Calculated properties

Compound & Symmetry & System & Functional & Remark & Result \\
\hline
cubic TiMnIrZn & F$\bar{4}$3m, cubic & (110) slab, 4.2 Å film & MACE-MPA-0 (machine-learned potential) & - & surface energy 1.7 J/m² \\
BaLa5Sb6 & C2/m & (010) surface, 13.9 Å film & PBEsol & doubtful: this method may have relaxed the cell to another structure than the given one & work function 3.7 eV \\
tetragonal LiLa$_2$AuO$_2$Te$_2$ & P$\bar{4}$m2, tetragonal & F substituting for O (FO) (site 2 of 2), 1 in 8 & PBEsol & - & computed widest gap near the Fermi level 1.256 eV; computed gap between filled and empty levels 0.000 eV \\
triclinic Y$_5$Sc$_4$In$_4$ & P$\bar{1}$, triclinic & Hf substituting for Sc (HfSc), 1 in 8 & optB88-vdW & - & density of states within about 0.4 eV of the Fermi level 1.106 states/eV per atom \\
Ta2NbRu & Fm-3m & neutral Ru vacancy, 32-atom cell, from the pure elements & rev-vdW-DF2 & doubtful: it includes the strain energy of another functional's geometry & formation energy 4.8 eV \\
orthorhombic CaMg$_5$Ga$_2$ & Immm, orthorhombic & Cd substituting for Ga (CdGa), 1 in 6 & r2SCAN & doubtful: the k-mesh, or the interpolation on it, may be too coarse & lattice constant a 3.911 Å; lattice constant b 8.627 Å; lattice constant c 10.87 Å \\
orthorhombic CaPd$_2$Sb & Pnma, orthorhombic & (100) slab, 11.3 Å film & HISS & - & density of states within about 0.2 eV of the Fermi level 0.401 states/eV per atom \\
Cd2SnSiAs4 & I-42m & neutral Cu interstitial, 32-atom cell & r2SCAN & - & density of states within about 0.4 eV of the Fermi level 0.131 states/eV per atom \\
orthorhombic BaS$_3$ & Aea2, orthorhombic & (010) slab, 8.6 Å film & r2SCAN+D4 & - & ionization potential 4.9 eV \\
MgCu2SiSTe3 & Cm & I substituting for Te (site 1 of 2), 1 in 12 & PBEsol & doubtful & substitution energy 0.6 eV \\
Zr2Ge & P4/nmm & (001) surface, 7.7 Å film & LDA & - & work function 3.4 eV \\
trigonal RbCrSe$_2$ & P$\bar{3}$m1, trigonal & - & optB86b-vdW+U+SOC & - & hole mass (harmonic mean over directions) 0.484 m_e; largest spin moment on one atom 3.259 μB; largest orbital moment on one atom, in size 0.003 μB \\
tetragonal Hf$_3$Ti$_3$C$_2$N$_4$ & P4mm, tetragonal & O substituting for N (ON) (site 3 of 4), 1 in 16 & SevenNet-0 (machine-learned potential) & - & substitution energy -1.2 eV \\
hexagonal Gd2O2S & P-3m1 & (11-20) surface, 7.6 Å film & GAM & - & largest spin moment on one atom 6.745 μB \\
1T-PtSe$_2$ & P$\bar{3}$m1, trigonal & Ru substituting for Pt (RuPt), 1 in 9 & r2SCAN+rVV10 & - & density of states within about 0.4 eV of the Fermi level 0.280 states/eV per atom \\
triclinic Ta$_3$Ti$_2$VC$_6$ & P$\bar{1}$, triclinic & neutral H interstitial (H$_\text{i}$), 24-atom cell & PBEsol & - & density of states within about 0.4 eV of the Fermi level 0.318 states/eV per atom \\
orthorhombic Ca$_3$RhCu & Pmmn, orthorhombic & (100) slab, 12.6 Å film & HSE06 & - & computed band gap 0.0 eV \\
cubic Sr$_2$CaRuO$_6$ & Fm$\bar{3}$m, cubic & - & WC & not the ground state & formation energy -2.2 eV per atom \\
YScCTe & P63mc & (11-20) surface, 5.5 Å film & HSE06 & doubtful: this k-mesh is coarse for a metal & ionization potential 4.5 eV \\
β-CaB$_2$H$_8$ & P4$_2$/m, tetragonal & Ba substituting for Ca (BaCa), 1 in 4 & r2SCAN & - & substitution energy -0.4 eV \\
CaYAgCu & F-43m & - & HSE12 & - & density of states within about 0.4 eV of the Fermi level 0.574 states/eV per atom \\
tetragonal BaIrPtGa$_2$ & P4/nmm, tetragonal & (100) slab, 6.6 Å film & r2SCAN-L & - & work function 3.5 eV \\
tetragonal Ag$_2$Bi$_2$O$_2$SSe & P4mm, tetragonal & P substituting for S (PS), 1 in 4 & HSE06+D3(BJ) & doubtful: it includes the strain energy of another functional's geometry & substitution energy 2.3 eV \\
Pd5CuAs & P4/mmm & neutral Cu-on-Pd antisite (12-fold site), 28-atom cell & r2SCAN & - & density of states within about 0.4 eV of the Fermi level 0.497 states/eV per atom \\